r2SCAN+rVV10 run on isolated slab with 4 metal-atom layers built from bulk P42/nmc HfO2 in the (001) orientation, Miller indices referred to a 3.6 × 3.6 × 5.2 Å cell, clean surface (remark: not checked against measurements; it may have no barrier to the lower form; only metastable; the k-mesh can miss a band edge) finished: ionisation potential averaged over the two faces = 7.68 eV, electron affinity χ (two-surface average) = 3.45 eV, computed bandgap (counting any surface states) = 4.2 eV